Simulation summary

compound; symmetry; method; remark; formation enthalpy [eV per atom]
monoclinic AlGaAsSb; Cc, #9; WC; doubtful: it includes the strain energy of another functional's geometry; -0.24